{"compound": "Mn3Ge", "space_group": "Pm-3m, No. 221", "system": "+1.5% uniaxial strain along [001]", "method": "PET-OMat-S (machine-learned potential)", "V/N [Å³/atom]": 12.3}